Task: estimate the LC-ωPBE-D3(BJ)/SMD//B3LYP-D4 result for Si(OSiH3)3-H + H2F3⁻ (Si-H cleavage in water, Si native oxide cluster model) (3 further explicit waters, etchant at 1 mol/L, associative path) (remark: this method missed its lab check).
Answer: Gibbs energy of the reactant complex relative to the separated reactants (25 °C) 38.1 kJ/mol, Gibbs energy of the first transition state relative to the separated reactants (Si-F forms and 2 H transfers, 25 °C) 62.8 kJ/mol, Gibbs energy of the first intermediate relative to the separated reactants (adduct, 25 °C) 46.7 kJ/mol, Gibbs energy of the second transition state relative to the separated reactants (Si-F forms and H transfer, 25 °C) 86.9 kJ/mol, Gibbs energy of the second intermediate relative to the separated reactants (adduct, 25 °C) 60.2 kJ/mol and Gibbs energy of the third transition state relative to the separated reactants (Si-H breaks and 3 H transfers, 25 °C) 87.1 kJ/mol

Q: What does r2SCAN+rVV10 give for the reaction H* + H* → H2(g) (recombinative desorption) at neighbouring atoms of two dimers in one row (Si-H and Si-H) on H-capped Si0.25Ge0.75(001)-2×1 (2.51 nm² cell) (remark: one random arrangement of the alloy)?
A: The zero-point correction to the activation barrier is -0.10 eV and the zero-point correction to the reaction energy (to the separated products) is -0.15 eV.

Q: What does ωB97M-V//ωB97X-D3(BJ) give for the gas-phase dissociation Si(OH)(OtBu)3⁺ → Si(OtBu)3⁺ + OH (remark: not checked against measurements)?
A: The dissociation energy at 0 K is 2.22 eV.

Task: estimate the HSE06 on r2SCAN geometries result for an O atom (bonded to 3 Ga; 3.95 Å from the defect) (the higher in coupling of 2 such) at an O vacancy holding one H (charge +1; as H on metal; the missing O was bonded to 4 Ga; nearest metals Ga at 1.8 Å, Ga at 2.1 Å, Ga at 2.2 Å, Ga at 2.3 Å and Ga at 3.4 Å) in Ga2O3 with an amorphous structure (remark: such values missed their lab check; a learned potential made the glass).
Answer: quadrupole coupling C_Q of ¹⁷O 6.25 MHz

Q: What does transition-state theory on HSE06-D3(BJ)//r2SCAN+rVV10 with a ωB97M-V cluster correction give for the etch step (*O)3SnF + HF(g) → (*O)2SnF2···*OH (HF adding across the Sn-O back bond; Sn in place of the reacting Si atom) on low-cristobalite SiO2(101) carrying 4.9 single silanol (≡Si–OH) sites per nm² (1.63 nm² cell) (remark: r2SCAN+rVV10 missed its lab check on barriers; a lower adsorbed state, with the proton already passed, may exist)?
A: The log10 of the rate constant of crossing the barrier in s⁻¹ (from the adsorbed state, 25 °C) is 8.3, the log10 of the rate constant of crossing the barrier in s⁻¹ (from the adsorbed state, 250 °C) is 10.4 and the log10 of the rate constant of crossing the barrier in s⁻¹ (from the adsorbed state, 600 °C) is 11.5.

Q: What does r2SCAN give for an In atom (bonded to 5 O; to 6 O without the defect; 2.50 Å from the defect) at an O vacancy (charge 0; the missing O was bonded to 2 In and 1 Zn; nearest metals In at 1.8 Å, Zn at 2.2 Å, In at 2.5 Å, Ga at 3.3 Å and In at 3.6 Å) in amorphous InGaZnO4 of low density (4.75 g/cm³) (remark: such values missed their lab check, which had only other elements; a learned potential made the glass; includes a lasting rearrangement of the glass)?
A: The quadrupole coupling C_Q of ¹¹⁵In is 237 MHz and the field-gradient asymmetry η is 0.64.

Task: estimate the r2SCAN+rVV10 result for the reaction Et2S → C4H9S* + H* (by C-H scission; Et2S = diethyl sulfide) on clean (0001) surface of ruthenium (1.01 nm² cell) (remark: this method missed its lab check on barriers).
Answer: activation barrier (from the adsorbed state) 0.51 eV and transition-state energy (relative to the separated reactants) -1.91 eV

Q: What does r2SCAN give for a Zn atom (bonded to 4 O; 3.27 Å from the defect) at an O vacancy holding one H (charge -1; as H on metal; the missing O was bonded to 4 Zn; nearest metals Zn at 1.6 Å, Zn at 1.8 Å, Zn at 1.9 Å, Zn at 2.1 Å and Zn at 2.9 Å) in amorphous Ga-Zn mixed oxide with a molar Ga-to-Zn ratio of 1:2 (remark: not checked against measurements; a learned potential made the glass; it may ionize in a larger cell; metals trap two of the electrons, and in HSE06 such forms are almost never as stable as charge +1; without the cell's charged background, about 0.2 eV higher per unit of positive charge; with the core hole its sign may differ)?
A: The initial-state Zn 1s binding-energy shift (relative to its element's mean in the defect-free film) is -0.65 eV and the initial-state Zn 1s binding-energy shift (relative to the same atom without the defect) is -0.34 eV.

Task: estimate the ωB97M-V//ωB97X-D3(BJ) result for the reaction CF3CHO⁺(g) → CF3(g) + HCO⁺(g) (parent molecule: trifluoroacetaldehyde) (remark: not checked against measurements).
Answer: dissociation energy at 0 K 0.73 eV

Task: estimate the r2SCAN with semicore states result for an O atom (bonded to 2 In and 1 Ga at 1.85 to 2.12 Å) in amorphous In-Ga mixed oxide with a molar In-to-Ga ratio of 1:1 (defect-free, quenched sample 3) (remark: such values missed their lab check; a learned potential made the glass).
Answer: quadrupole coupling C_Q of ¹⁷O 6.12 MHz

Task: estimate the r2SCAN result for a Zn atom (bonded to 4 O; 2.56 Å from the defect) at an O vacancy holding two H (charge +2; as one H on metal and a hydroxyl; the missing O was bonded to 1 In and 3 Zn; nearest metals In at 2.0 Å, Zn at 2.1 Å, Zn at 2.3 Å, Zn at 2.8 Å and Zn at 3.1 Å) in amorphous In-Ga-Zn oxide (In:Ga:Zn = 3:1:1) (remark: such values missed their lab check; a learned potential made the glass).
Answer: quadrupole coupling C_Q of ⁶⁷Zn 8.4 MHz and field-gradient asymmetry η 0.45

Q: What does r2SCAN give for an In atom (bonded to 5 O and 1 H; to 5 O without the defect; 2.13 Å from the defect) at interstitial H (charge -1; as H on metal; nearest metals In at 1.8 Å, In at 2.1 Å, Ga at 2.9 Å, In at 3.6 Å and In at 3.7 Å) in non-crystalline In–Ga–Zn oxide with [In]:[Ga]:[Zn] = 10:1:1 (remark: such values missed their lab check, which had only other elements; a learned potential made the glass; usually not the lowest form at this charge)?
A: The quadrupole coupling C_Q of ¹¹⁵In is -221 MHz and the field-gradient asymmetry η is 0.39.

Task: estimate the r2SCAN result for interstitial Be in diamond cubic Si [Fd-3m] (net spin 0 μB at charge +2 and 1 μB at charge +1).
Answer: mass-weighted displacement ΔQ between the charge states (+2/+1) 3.79 amu^½ Å and largest displacement of an atom between the charge states (+2/+1) 1.18 Å

Q: What does DD-r2SCAN give for the C–H complex (C(O)–H(i)) in m-HfO2 (in its lowest form at each charge) (remark: not checked against measurements)?
A: The lowest principal value of the elastic dipole (positive if it expands the crystal) (charge +3, Fermi level at the valence band top) is -2.1 eV, the middle principal value of the elastic dipole (positive if it expands the crystal) (charge +3, Fermi level at the valence band top) is 8.2 eV and the highest principal value of the elastic dipole (positive if it expands the crystal) (charge +3, Fermi level at the valence band top) is 14.6 eV.

Task: estimate the r2SCAN-D4//ωB97X-D3(BJ) result for the gas-phase dissociative electron attachment e⁻ + InCpMe2 → InCpMe⁻ (rearranged) + CH3 (remark: not checked against measurements).
Answer: thermochemical threshold energy at 0 K 0.54 eV

Task: estimate the r2SCAN result for an unsaturated bond on a Ga atom bonded to three N atoms, close to the interface of Si3N4 on the polar faces of Al0.25Ga0.75N (0.6 Å into the Al0.25Ga0.75N from interface 1, the metal face, (0001), of Al0.25Ga0.75N against Si3N4, total charge 0, reaction: Ga• + H2 → Ga-H + H) (remark: one path at one site in one model; the released atom ends up bonded, not free; an end point may not be fully relaxed; not checked against measurements).
Answer: energy of the final state relative to the neutral dangling bond alone and H2 in the gas 0.96 eV and reaction energy from separated reactants to separated products 1.13 eV

Task: estimate the RPBE//rev-vdW-DF2 result for adsorbed cyclic CCCH2CCCHCHCH on the IrAl(110) surface exposing both Al and Ir (remark: the same calculation in rev-vdW-DF2 missed its lab check).
Answer: formation energy (against CH4(g) and H2(g)) 12.35 eV

Task: estimate the HSE06 result for Ti-substituted ZrO2 (monoclinic, P21/c) with a Ti cation fraction of 37.5% (stress-free, one quasi-random Zr20Ti12O64 cell) (remark: not checked against measurements).
Answer: computed band gap (counting any defect levels) 4.53 eV

Task: estimate the a collision-limit estimate on ωB97M(2)//PBE0-D3(BJ) result for the gas-phase reaction Ru(thd)2(CO)2 → Ru(thd)(CO)2 + thd (thd: 2,2,6,6-tetramethyl-3,5-heptanedionato) (remark: not checked against measurements).
Answer: log10 of an upper bound on the high-pressure rate constant in s⁻¹ (200 °C) -16.7, log10 of an upper bound on the high-pressure rate constant in s⁻¹ (300 °C) -9.8 and log10 of an upper bound on the high-pressure rate constant in s⁻¹ (400 °C) -5.0

Q: What does CCSD(T)//ωB97X-D3(BJ) give for gaseous ZrCl(OH)2 (name: chlorodihydroxozirconium) (remark: not checked against measurements)?
A: The vertical ionization energy is 7.11 eV, the adiabatic ionization energy is 6.92 eV, the vertical electron affinity is 0.60 eV, the adiabatic electron affinity is 0.73 eV and the anion vertical detachment energy is 1.22 eV.

Q: What does r2SCAN molecular dynamics give for the recoil ejection of NH from the surface of β-Si3N4(0001) with 6.0 Si-H and 6.0 NH per nm² (kick along the outward normal to the group NH as a whole, which has 2 N-Si bonds to the surface and whose N lies 1.22 Å below the highest atom, 1.50 nm² cell at 0 K, one trajectory after a recoil of 11.21 eV)?
A: The largest displacement in the slab (as the NH comes clear) is 1.26 Å.

Task: estimate the PBEsol result for zinc blende AlN doped with 16.7% In on the cation sites (stress-free, one quasi-random Al40In8N48 cell) (remark: not checked against measurements).
Answer: energy relative to the wurtzite phase 13.3 meV per formula unit

Q: What does HSE06-D3(BJ)//r2SCAN+rVV10 give for the reaction WCl5 → WCl4* + Cl* (with one of the surface's O pulled off it and onto the W, so that the unit has no bond to the surface) on Cu2O(100) with a bridging OH density of 5.6 nm⁻², as a model of the native oxide on Cu (1.43 nm² cell) (remark: r2SCAN+rVV10 missed its lab check on barriers; a lower path may exist; a lower, reacted state exists; an electron probably moves on adsorption; includes a rearrangement of the surface; its electronic state is in doubt)?
A: The activation barrier (from the adsorbed state) is 0.35 eV.

Task: estimate the HSE06 on r2SCAN geometries result for an In atom (bonded to 6 O; 3.81 Å from the defect) at an O vacancy (charge 0; the missing O was bonded to 4 In; nearest metals In at 1.5 Å, In at 2.1 Å, In at 2.2 Å, In at 2.6 Å and Zn at 3.7 Å) in amorphous In-Ga-Zn oxide (In:Ga:Zn = 5:1:6) (remark: such values missed their lab check, which had only other elements; a learned potential made the glass).
Answer: quadrupole coupling C_Q of ¹¹⁵In 295 MHz